According to DFT-PBEsol, TiCd (P4/nmm) ((001)-plane biaxial strain: +3%) has a resistivity times mean free path, ρλ (in the basal plane) of 13.84 10⁻¹⁶ Ω m², a resistivity times mean free path, ρλ (along c) of 14.20 10⁻¹⁶ Ω m² and a mean in-plane stress, positive in tension of 3.418 GPa.
According to DFT-PBEsol, PdSe (P6$_{3}$/mmc) has a resistivity times mean free path, ρλ (in the basal plane) of 16.34 10⁻¹⁶ Ω m² and a resistivity times mean free path, ρλ (along c) of 8.117 10⁻¹⁶ Ω m².
According to DFT-PBEsol, InGaP$_{2}$ (R-3m) has a resistivity times mean free path, ρλ (in the basal plane) of 8.745 10⁻¹⁶ Ω m² and a resistivity times mean free path, ρλ (along c) of 8.784 10⁻¹⁶ Ω m².
At the DFT-PBE level, α-Mg shows a resistivity times mean free path, ρλ (in the basal plane) of 9.872 10⁻¹⁶ Ω m², a resistivity times mean free path, ρλ (along c) of 9.025 10⁻¹⁶ Ω m², a Poisson's ratio (Hill average) of 0.248, a longitudinal speed of sound in a polycrystal of 5.916 km/s, a transverse speed of sound in a polycrystal of 3.424 km/s and an elastic Debye temperature of 398.6 K. In experiments on it, the Poisson's ratio is 0.28 (polycrystal, 293 K), the longitudinal speed of sound is 5797 m/s (hcp, polycrystal), the transverse speed of sound is 3153 m/s (hcp, polycrystal) and the Debye temperature is 400 K (low-temperature value).
At the DFT-r2SCAN level, rock-salt YS ((001)-plane biaxial strain: +1.6%) shows a resistivity times mean free path, ρλ (in the basal plane) of 10.38 10⁻¹⁶ Ω m², a resistivity times mean free path, ρλ (along c) of 9.755 10⁻¹⁶ Ω m², an energy relative to the unstrained cell of 8.495 meV/atom and a mean in-plane stress, positive in tension of 3.814 GPa.
At the DFT-PBEsol level, Pd ([001] axis strained by +2.4%, remaining dimensions unchanged) shows a resistivity times mean free path, ρλ (in the basal plane) of 4.163 10⁻¹⁶ Ω m², a resistivity times mean free path, ρλ (along c) of 4.101 10⁻¹⁶ Ω m², an energy relative to the unstrained cell of 6.560 meV/atom and a uniaxial stress, positive in tension of 5.594 GPa.
At the DFT-PBEsol level, rock-salt LuS (Fm-3m) (+1.5% (001) biaxial strain, out-of-plane dimension fixed) shows a resistivity times mean free path, ρλ (in the basal plane) of 9.586 10⁻¹⁶ Ω m², a resistivity times mean free path, ρλ (along c) of 9.109 10⁻¹⁶ Ω m², an energy relative to the unstrained cell of 7.843 meV/atom and a mean in-plane stress, positive in tension of 4.200 GPa.
At the DFT-PBE level, alpha-NiS (P6$_{3}$/mmc) (under an applied pressure of 15 GPa) shows a resistivity times mean free path, ρλ (in the basal plane) of 14.63 10⁻¹⁶ Ω m² and a resistivity times mean free path, ρλ (along c) of 7.392 10⁻¹⁶ Ω m².
According to DFT-PBEsol, ScC$_{2}$ (P6/mmm) has a resistivity times mean free path, ρλ (in the basal plane) of 8.025 10⁻¹⁶ Ω m² and a resistivity times mean free path, ρλ (along c) of 5.556 10⁻¹⁶ Ω m².
At the DFT-r2SCAN level, Mo ([111] axis strained by +3%, remaining dimensions unchanged) shows a resistivity times mean free path, ρλ (in the basal plane) of 6.565 10⁻¹⁶ Ω m², a resistivity times mean free path, ρλ (along c) of 6.483 10⁻¹⁶ Ω m², an energy relative to the unstrained cell of 16.96 meV/atom and a uniaxial stress, positive in tension of 10.71 GPa.
According to DFT-r2SCAN, W (P6/mmm) has a resistivity times mean free path, ρλ (in the basal plane) of 7.524 10⁻¹⁶ Ω m² and a resistivity times mean free path, ρλ (along c) of 3.787 10⁻¹⁶ Ω m².
According to DFT-PBEsol, Ti$_{2}$HfCN$_{2}$ (I4/mmm) has a resistivity times mean free path, ρλ (in the basal plane) of 8.621 10⁻¹⁶ Ω m², a resistivity times mean free path, ρλ (along c) of 7.944 10⁻¹⁶ Ω m², a Poisson's ratio (Hill average) of 0.209, a longitudinal speed of sound in a polycrystal of 7.986 km/s, a transverse speed of sound in a polycrystal of 4.841 km/s and an elastic Debye temperature of 730.9 K.
According to DFT-PBEsol, dhcp Ag ((0001)-plane biaxial strain: -1.5%) has a resistivity times mean free path, ρλ (in the basal plane) of 8.062 10⁻¹⁶ Ω m², a resistivity times mean free path, ρλ (along c) of 8.707 10⁻¹⁶ Ω m² and a mean in-plane stress, positive in tension of -3.876 GPa.
According to DFT-PBEsol, Sm-type Li has a resistivity times mean free path, ρλ (in the basal plane) of 9.543 10⁻¹⁶ Ω m² and a resistivity times mean free path, ρλ (along c) of 9.745 10⁻¹⁶ Ω m².
According to DFT-PBEsol, kotulskite (PdTe) ((0001)-plane biaxial strain: +1.5%) has a resistivity times mean free path, ρλ (in the basal plane) of 11.48 10⁻¹⁶ Ω m², a resistivity times mean free path, ρλ (along c) of 6.956 10⁻¹⁶ Ω m², an energy relative to the unstrained cell of 5.385 meV/atom and a mean in-plane stress, positive in tension of 2.654 GPa.
At the DFT-r2SCAN level, gamma-TiAl (P4/mmm) (under an applied pressure of 5 GPa) shows a resistivity times mean free path, ρλ (in the basal plane) of 8.212 10⁻¹⁶ Ω m² and a resistivity times mean free path, ρλ (along c) of 10.39 10⁻¹⁶ Ω m².
According to DFT-r2SCAN, Ru2RhNi (P3m1) has a resistivity times mean free path, ρλ (in the basal plane) of 5.438 10⁻¹⁶ Ω m² and a resistivity times mean free path, ρλ (along c) of 6.072 10⁻¹⁶ Ω m².
According to DFT-PBEsol, Ge$_{2}$Si (Fm-3m) has a resistivity times mean free path, ρλ (in the basal plane) of 5.869 10⁻¹⁶ Ω m² and a resistivity times mean free path, ρλ (along c) of 5.884 10⁻¹⁶ Ω m².
At the DFT-r2SCAN level, alpha-Ti (P63/mmc) shows a resistivity times mean free path, ρλ (in the basal plane) of 12.97 10⁻¹⁶ Ω m² and a resistivity times mean free path, ρλ (along c) of 10.49 10⁻¹⁶ Ω m².
At the DFT-r2SCAN level, α-Zr (P63/mmc) (at 4 GPa) shows a resistivity times mean free path, ρλ (in the basal plane) of 16.45 10⁻¹⁶ Ω m² and a resistivity times mean free path, ρλ (along c) of 10.93 10⁻¹⁶ Ω m².
According to DFT-PBEsol, SnAs (I4mm) (on the lattice of SnP) has a resistivity times mean free path, ρλ (in the basal plane) of 8.909 10⁻¹⁶ Ω m² and a resistivity times mean free path, ρλ (along c) of 37.79 10⁻¹⁶ Ω m².
According to DFT-PBEsol, TiVB$_{2}$ (P4/mmm) (lattice fixed to that of TiVC$_{2}$) has a resistivity times mean free path, ρλ (in the basal plane) of 8.018 10⁻¹⁶ Ω m² and a resistivity times mean free path, ρλ (along c) of 7.791 10⁻¹⁶ Ω m².
According to DFT-PBEsol, D022 NbGa$_{3}$ ((001)-plane biaxial strain: -0.75%) has a resistivity times mean free path, ρλ (in the basal plane) of 53.44 10⁻¹⁶ Ω m², a resistivity times mean free path, ρλ (along c) of 33.95 10⁻¹⁶ Ω m², an energy relative to the unstrained cell of 1.892 meV/atom and a mean in-plane stress, positive in tension of -2.688 GPa.
According to DFT-r2SCAN, rock-salt LaS ((001)-plane biaxial strain: +3%) has a resistivity times mean free path, ρλ (in the basal plane) of 12.59 10⁻¹⁶ Ω m², a resistivity times mean free path, ρλ (along c) of 10.86 10⁻¹⁶ Ω m², an energy relative to the unstrained cell of 28.55 meV/atom and a mean in-plane stress, positive in tension of 5.454 GPa.
According to DFT-PBEsol, AgMo$_{3}$ (P4/mmm) has a resistivity times mean free path, ρλ (in the basal plane) of 7.070 10⁻¹⁶ Ω m², a resistivity times mean free path, ρλ (along c) of 14.40 10⁻¹⁶ Ω m², a Poisson's ratio (Hill average) of 0.356, a longitudinal speed of sound in a polycrystal of 5.342 km/s, a transverse speed of sound in a polycrystal of 2.526 km/s and an elastic Debye temperature of 337.8 K.
According to DFT-PBE, TaNbMo (I4mm) has a resistivity times mean free path, ρλ (in the basal plane) of 5.810 10⁻¹⁶ Ω m² and a resistivity times mean free path, ρλ (along c) of 9.972 10⁻¹⁶ Ω m².
According to DFT-PBEsol, Ir ((001)-plane biaxial strain: -3%) has a resistivity times mean free path, ρλ (in the basal plane) of 3.743 10⁻¹⁶ Ω m², a resistivity times mean free path, ρλ (along c) of 3.239 10⁻¹⁶ Ω m², an energy relative to the unstrained cell of 61.67 meV/atom and a mean in-plane stress, positive in tension of -24.68 GPa.
According to BLYP, hcp Zn (under an applied pressure of 20 GPa) has a resistivity times mean free path, ρλ (in the basal plane) of 10.24 10⁻¹⁶ Ω m² and a resistivity times mean free path, ρλ (along c) of 6.472 10⁻¹⁶ Ω m².
According to DFT-PBEsol, TaGe$_{3}$ (I4/mmm) has a resistivity times mean free path, ρλ (in the basal plane) of 8.441 10⁻¹⁶ Ω m² and a resistivity times mean free path, ρλ (along c) of 5.831 10⁻¹⁶ Ω m².
At the DFT-r2SCAN level, TiAgAl$_{2}$ (P3m1) shows a resistivity times mean free path, ρλ (in the basal plane) of 10.46 10⁻¹⁶ Ω m² and a resistivity times mean free path, ρλ (along c) of 14.85 10⁻¹⁶ Ω m².
According to DFT-PBEsol, AuIn$_{2}$ (Fm-3m) ((001)-plane biaxial strain: -1%) has a resistivity times mean free path, ρλ (in the basal plane) of 11.37 10⁻¹⁶ Ω m², a resistivity times mean free path, ρλ (along c) of 10.59 10⁻¹⁶ Ω m² and a mean in-plane stress, positive in tension of -0.721 GPa.
At the DFT-PBEsol level, B2 MgAg ((001)-plane biaxial strain: +1.5%) shows a resistivity times mean free path, ρλ (in the basal plane) of 9.053 10⁻¹⁶ Ω m², a resistivity times mean free path, ρλ (along c) of 9.092 10⁻¹⁶ Ω m² and an energy relative to the unstrained cell of 1.097 meV/atom.